Computed values

Calculations on Pb substituting for Ga in In3GaNAs3 [P1] (1 in 4) with PET-OMat-S (machine-learned potential) yield a substitution energy E_sub of 1.14 eV.

With r2SCAN+rVV10, we obtain for a Ni substitutional on Pd (4-fold site) in Pd₂Si (dipalladium silicide) [P31m, no. 157] (substitution level 1/18) a substitution energy E_sub of 0.31 eV.

Calculations on an Au substitutional on Ir in Y₅Ir₃ [P6₃/mcm, no. 193] (substitution level 1/12) with HSE06 hybrid DFT yield a substitution energy E_sub of 0.35 eV.

With PBEsol+D3(BJ), we obtain for a Hg substitutional on Ga in BaGaAl [P4/nmm, no. 129] (substitution level 1/8) (remark: doubtful: it includes the strain energy of another functional's geometry) a substitution energy E_sub of 0.16 eV.

Calculations on a Te substitutional on Si in hexagonal chromium disilicide (substitution level 1/18) with MACE-MPA-0 (machine-learned potential) yield a substitution energy E_sub of 3.59 eV.

Calculations on an In substitutional on Ga in ordered Ga₀.₂₅Al₀.₇₅N [P2₁, no. 4] (substitution level 1/4) with PET-OMAD-S+D3(BJ) (machine-learned potential) yield a substitution energy E_sub of 1.55 eV.

Calculations on a Zn substitutional on In in Rb₂NaInI₄ [P2/m, no. 10] (substitution level 1/4) with DFT-LDA (remark: doubtful: it includes the strain energy of another functional's geometry) yield a substitution energy E_sub of 1.62 eV.

With HSE06+D3(BJ), we obtain for a Cl substitutional on Se (site 1 of 2) in Sn₃S₄Se₂ [P3m1, no. 156] (substitution level 1/14) (remark: doubtful: it includes the strain energy of another functional's geometry) a substitution energy E_sub of -0.30 eV.

Calculations on a P substitutional on Se (next to 3 Pt) in Sn₃PtS₆Se₂ [P3m1, no. 156] (substitution level 1/6) with r2SCAN meta-GGA (remark: doubtful: it includes the strain energy of another functional's geometry) yield a substitution energy E_sub of 0.84 eV.

Calculations on an As substitutional on Ga (site 1 of 2) in hexagonal digallium trisulfide (substitution level 1/12) with r2SCAN+SOC (remark: doubtful: it includes the strain energy of another functional's geometry) yield a substitution energy E_sub of 2.54 eV.

With DFT (PBEsol), we obtain for a Zr substitutional on Fe (4-fold site) in magnetite (ferrosoferric oxide) [Fd3̄m, no. 227] (substitution level 1/12) a substitution energy E_sub of -2.49 eV.

Calculations on Si substituting for Sn (next to 3 Au and 1 Sb) in Au2Sn2Sb [Cmc21] (1 in 12) with DFT-LDA (remark: doubtful: it includes the strain energy of another functional's geometry) yield a substitution energy E_sub of 0.22 eV.

With HSE06 hybrid DFT, we obtain for Fe substituting for Si in chalcopyrite MgSiAs2 [I-42d] (1 in 8) (remark: doubtful: it includes the strain energy of another functional's geometry) a substitution energy E_sub of 1.69 eV.

Calculations on a Cd substitutional on Au in Sc₃NiAu₂ [P4/mmm, no. 123] (substitution level 1/8) with PET-OMAD-S (machine-learned potential) yield a substitution energy E_sub of 0.96 eV.

Calculations on an I substitutional on Se in rocksalt cadmium(II) selenide (substitution level 1/16) with optB88-vdW (remark: doubtful: it includes the strain energy of another functional's geometry) yield a substitution energy E_sub of -0.46 eV.

With r2SCAN+SOC, we obtain for a vanadium substitutional on Nb in Zr₃Nb₂MoN₆ [P6̄m2, no. 187] (substitution level 1/8) (remark: doubtful: it includes the strain energy of another functional's geometry) a substitution energy E_sub of 0.80 eV.